Calculated properties

crystal  case  functional  remark  net Mo growth per cycle at 400 °C [atoms/nm²]  net Si growth per cycle at 400 °C [atoms/nm²]
thermal ALD MoSi2 from Mo(CO)6 + Si3H8 (in that order) on Mo/Si-terminated tetragonal MoSi2(110)  doses: 10 Pa for 2 s then 100 Pa for 10 s, with 5 s purges  a mean-field microkinetic model on RPBE//rev-vdW-DF2 (worse than guessing on published processes)  this model missed its lab check; growth from the precursor alone may be false; the model has no sink for the precursor's carbon, so any that stays limits growth; no growth of MoSi2; that may be false, as this functional puts deposition too far uphill  0.00  0.00